First-principles data

| Crystal | Symmetry | Case | Theory | Remark | Result |
|---|---|---|---|---|---|
| Cd2NF | R-3m | +1.5% uniaxial strain along [0001], other dimensions held | PBEsol | - | electronic DOS in a window of about ±0.2 eV centered on the Fermi energy 0.161 states/eV per atom; average v_F 2.294 10⁵ m/s |
| CdSn2CuO4 (cadmium tin copper oxide) | #99 | - | optB88-vdW | doubtful | electronic DOS in a window of about ±0.2 eV centered on the Fermi energy 0.174 states/eV per atom |
| rock-salt vanadium(IV) carbide | - | - | rev-vdW-DF2 | - | electronic DOS in a window of about ±0.2 eV centered on the Fermi energy 0.562 states/eV per atom; average v_F 4.687 10⁵ m/s |
| B2 IrAl | Pm-3m | - | RPBE | doubtful | electronic DOS in a window of about ±0.2 eV centered on the Fermi energy 0.251 states/eV per atom |